Computed values

At the r2SCAN level, Ti₂Ni₄GaAl [#123] shows a reflectivity (450 nm) of 45 %, a reflectivity (550 nm) of 52 %, a reflectivity (633 nm) of 46 % and a reflectivity (650 nm) of 46 %. According to r2SCAN, Pd₇InSi₂ [#139] has a reflectivity (450 nm) of 54 %, a reflectivity (550 nm) of 58 %, a reflectivity (633 nm) of 60 % and a reflectivity (650 nm) of 61 %. At the r²SCAN+rVV10 level, CsPd₂Bi [#59] shows a reflectivity (450 nm) of 41 %, a reflectivity (550 nm) of 35 %, a reflectivity (633 nm) of 37 % and a reflectivity (650 nm) of 38 %. At the r2SCAN level, ZnAl₅ [#38] shows a reflectivity (450 nm) of 94 %, a reflectivity (550 nm) of 94 %, a reflectivity (633 nm) of 93 % and a reflectivity (650 nm) of 93 %. At the r2SCAN level, SrCu₃Al₅ [#63] shows a reflectivity (450 nm) of 64 %, a reflectivity (550 nm) of 60 %, a reflectivity (633 nm) of 57 % and a reflectivity (650 nm) of 57 %. According to r2SCAN, Ca₂CuGe₃ [#69] has a reflectivity (450 nm) of 48 %, a reflectivity (550 nm) of 47 %, a reflectivity (633 nm) of 43 % and a reflectivity (650 nm) of 42 %. At the r2SCAN level, Ca₅RhPd₄ [#123] shows a reflectivity (450 nm) of 50 %, a reflectivity (550 nm) of 65 %, a reflectivity (633 nm) of 69 % and a reflectivity (650 nm) of 69 %. According to r2SCAN, TiNbPdZn [#99] has a reflectivity (450 nm) of 54 %, a reflectivity (550 nm) of 57 %, a reflectivity (633 nm) of 63 % and a reflectivity (650 nm) of 64 %. According to r2SCAN, LaRu₂GeC [#63] has a reflectivity (450 nm) of 47 %, a reflectivity (550 nm) of 45 %, a reflectivity (633 nm) of 49 % and a reflectivity (650 nm) of 50 %. At the r2SCAN level, Hf₄InN [#10] shows a reflectivity (450 nm) of 47 %, a reflectivity (550 nm) of 51 %, a reflectivity (633 nm) of 53 % and a reflectivity (650 nm) of 53 %. According to r2SCAN, ZrMoZn₄ [#216] has a reflectivity (450 nm) of 51 %, a reflectivity (550 nm) of 51 %, a reflectivity (633 nm) of 53 % and a reflectivity (650 nm) of 53 %. According to r2SCAN, ZrAu₄Zn₃ [#166] has a reflectivity (450 nm) of 58 %, a reflectivity (550 nm) of 52 %, a reflectivity (633 nm) of 60 % and a reflectivity (650 nm) of 62 %. According to r2SCAN, Pd9Ga2Bi [P4/mmm] has a reflectivity (450 nm) of 64 %, a reflectivity (550 nm) of 65 %, a reflectivity (633 nm) of 66 % and a reflectivity (650 nm) of 67 %. According to r²SCAN+rVV10, GeTe2 [C2/c] has a reflectivity (450 nm) of 34 %, a reflectivity (550 nm) of 33 %, a reflectivity (633 nm) of 32 % and a reflectivity (650 nm) of 33 %. According to r2SCAN, Sc₂AgAu [#123] has a reflectivity (450 nm) of 32 %, a reflectivity (550 nm) of 30 %, a reflectivity (633 nm) of 47 % and a reflectivity (650 nm) of 50 %. At the r2SCAN level, Ag2Au4Ga3 [Cmce] shows a reflectivity (450 nm) of 65 %, a reflectivity (550 nm) of 72 %, a reflectivity (633 nm) of 75 % and a reflectivity (650 nm) of 75 %.